According to r2SCAN+rVV10 with HSE06 band edges, a CoSi(111) contact on AlN(0001)A (remark: this method failed a lab check: a barrier's change between two metals on one substrate) has an electron barrier of 2.67 eV and a hole barrier of 2.98 eV. At the r2SCAN+rVV10 with HSE06 band edges level, Im-3m Cr(110) on Fd-3m C(110), fit 3 (remark: this method failed a lab check: a barrier's change between two metals on one substrate) shows an electron barrier of 4.36 eV and a hole barrier of 0.946 eV. At the r2SCAN+rVV10 with HSE06 band edges level, an AuSn(10-11) contact on MgI2(0001) (remark: this method failed a lab check: a barrier's change between two metals on one substrate) shows an electron barrier of 1.51 eV and a hole barrier of 2.63 eV. At the r2SCAN with HSE06 band edges level, the CaSi–BeTe(110) interface (remark: this method failed a lab check: a barrier's change between two contacts on one III–V crystal; this method failed a lab check: a barrier's change between two nitrides or other such compounds on Si or Ge) shows an electron barrier of 1.79 eV and a hole barrier of 0.620 eV. According to r2SCAN with hybrid band edges, an a-MgTiO3/4H-SiC stack (remark: a learned potential made the glass; this method failed a lab check: barrier for electrons) has an electron barrier of -0.497 eV. According to r2SCAN+rVV10 with HSE06 band edges, an Al(100) contact on Ba4Sb2O(001) (remark: this method failed a lab check: a barrier's change between two metals on one substrate) has an electron barrier of 0.635 eV and a hole barrier of 0.321 eV. According to r2SCAN+rVV10 with HSE06 band edges, 1L WSi2N4 in contact with Ag(100) (remark: this method failed a lab check: a barrier's change between two contacts, against spectra) has an electron barrier of 0.642 eV and a hole barrier of 2.05 eV. At the r2SCAN+rVV10 with HSE06 band edges level, a Ti(0001) contact on Mg2GeO4(111) (remark: this method failed a lab check: a barrier's change between two metals on one substrate) shows an electron barrier of 1.30 eV and a hole barrier of 3.95 eV. According to r2SCAN+rVV10 with HSE06 band edges, a Cu(111) contact on HgF2(111) (remark: this method failed a lab check: a barrier's change between two metals on one substrate) has an electron barrier of 0.0660 eV and a hole barrier of 2.42 eV. According to r2SCAN+rVV10 with HSE06 band edges, an Ag(111) contact on hexagonal GaN(11-20) (remark: this method failed a lab check: a barrier's change between two metals on one substrate) has an electron barrier of 1.07 eV and a hole barrier of 2.12 eV. When Ag on GaN is measured, the Schottky barrier for electrons is 0.95 eV ((01-10) face, UHV-cleaved surface, secondary electron threshold). According to r2SCAN+rVV10 with HSE06 band edges, a TaMoN(001) contact on tetragonal ZrO2(001) (remark: this method failed a lab check: a barrier's change between two metals on one substrate) has an electron barrier of 0.669 eV and a hole barrier of 5.02 eV. At the r2SCAN+rVV10 with HSE06 band edges level, Fm-3m LaS(100) on Fm-3m CaSe(100) (remark: this method failed a lab check: a barrier's change between two metals on one substrate) shows an electron barrier of 0.451 eV and a hole barrier of 2.40 eV. At the r2SCAN+rVV10 with HSE06 band edges level, a Cu3Al(001) contact on AlN(11-20), fit 2 (remark: this method failed a lab check: a barrier's change between two metals on one substrate) shows an electron barrier of 3.05 eV and a hole barrier of 2.60 eV. According to r2SCAN+rVV10 with HSE06 band edges, a Pd7Se2(001) contact on HgF2(100) (remark: this method failed a lab check: a barrier's change between two metals on one substrate) has an electron barrier of 0.0269 eV and a hole barrier of 2.46 eV. According to r2SCAN with HSE06 band edges, the MoSi2–Si(111) interface has an electron barrier of 0.567 eV and a hole barrier of 0.552 eV. Experimentally, MoSi2 on Si has a Schottky barrier for electrons of 0.55 eV (n-type, doping below 1e17 cm-3) and a Schottky barrier for holes of 0.47 eV (p-type). According to r2SCAN with HSE06 band edges, ScSi on AlSb(110) (remark: this method failed a lab check: a barrier's change between two contacts on one III–V crystal; this method failed a lab check: a barrier's change between two nitrides or other such compounds on Si or Ge) has an electron barrier of 0.775 eV and a hole barrier of 0.797 eV. According to r2SCAN+rVV10 with HSE06 band edges, 1L MoTe2 in contact with VSe2 (remark: this method failed a lab check: a barrier's change between two contacts, against spectra) has an electron barrier of 1.19 eV and a hole barrier of 0.189 eV. At the r2SCAN with HSE06 band edges level, the Ti3SiC2–CdSe(10-10) interface (remark: this method failed a lab check: a barrier's change between two contacts on one III–V crystal; this method failed a lab check: a barrier's change between two nitrides or other such compounds on Si or Ge) shows an electron barrier of -0.323 eV and a hole barrier of 1.74 eV. According to r2SCAN with HSE06 band edges, the Bi–BeTe(110) interface (remark: this method failed a lab check: a barrier's change between two contacts on one III–V crystal; this method failed a lab check: a barrier's change between two nitrides or other such compounds on Si or Ge) has an electron barrier of 1.35 eV and a hole barrier of 1.06 eV. At the r2SCAN+rVV10 with HSE06 band edges level, an In(110) contact on AgCd2GaS4(100) (remark: this method failed a lab check: a barrier's change between two metals on one substrate) shows an electron barrier of 0.581 eV and a hole barrier of 1.64 eV. At the r2SCAN+rVV10 with HSE06 band edges level, Fm-3m Ir(110) on R-3m B6P(01-12) (remark: this method failed a lab check: a barrier's change between two metals on one substrate) shows an electron barrier of 1.50 eV and a hole barrier of 1.70 eV. According to r2SCAN with HSE06 band edges, HfC on ZnTe(110) (remark: this method failed a lab check: a barrier's change between two contacts on one III–V crystal; this method failed a lab check: a barrier's change between two nitrides or other such compounds on Si or Ge) has an electron barrier of 0.359 eV and a hole barrier of 1.60 eV. At the r2SCAN+rVV10 with HSE06 band edges level, a WC(10-10) contact on Ge(111), fit 2 (remark: this method failed a lab check: a barrier's change between two metals on one substrate) shows an electron barrier of 0.811 eV and a hole barrier of -0.140 eV. According to r2SCAN+rVV10 with HSE06 band edges, a Nb4AlC3(0001) contact on Zr3N4(100) (remark: this method failed a lab check: a barrier's change between two metals on one substrate) has an electron barrier of 0.112 eV and a hole barrier of 1.84 eV. According to r2SCAN+rVV10 with HSE06 band edges, a Ti(0001) contact on La2O2S(0001) (remark: this method failed a lab check: a barrier's change between two metals on one substrate) has an electron barrier of 0.681 eV and a hole barrier of 3.40 eV. According to r2SCAN+rVV10 with HSE06 band edges, a MnAl(001) contact on ZnSe(100) (remark: this method failed a lab check: a barrier's change between two metals on one substrate) has an electron barrier of 1.28 eV and a hole barrier of 1.06 eV. At the r2SCAN+rVV10 with HSE06 band edges level, a Nb2B3(010) contact on Ta2O5(111) (remark: this method failed a lab check: a barrier's change between two metals on one substrate) shows an electron barrier of 0.935 eV and a hole barrier of 3.75 eV. At the r2SCAN with HSE06 band edges level, the Sb–BeTe(110) interface (remark: this method failed a lab check: a barrier's change between two contacts on one III–V crystal; this method failed a lab check: a barrier's change between two nitrides or other such compounds on Si or Ge) shows an electron barrier of 1.73 eV and a hole barrier of 0.677 eV. According to r2SCAN+rVV10 with HSE06 band edges, a PtCoO2(01-12) contact on cubic ZnS(110), fit 3 (remark: this method failed a lab check: a barrier's change between two metals on one substrate) has an electron barrier of 1.69 eV and a hole barrier of 1.71 eV. According to r2SCAN+rVV10 with HSE06 band edges, a TaP(001) contact on In2O3(100), fit 2 (remark: this method failed a lab check: a barrier's change between two metals on one substrate) has an electron barrier of -0.382 eV and a hole barrier of 2.98 eV. According to r2SCAN+rVV10 with HSE06 band edges, a Ta2B(001) contact on BeTe(100) (remark: this method failed a lab check: a barrier's change between two metals on one substrate) has an electron barrier of 1.79 eV and a hole barrier of 0.598 eV. At the r2SCAN+rVV10 with HSE06 band edges level, a VB2(10-11) contact on Li3Sb(111) (remark: this method failed a lab check: a barrier's change between two metals on one substrate) shows an electron barrier of 0.813 eV and a hole barrier of 0.216 eV.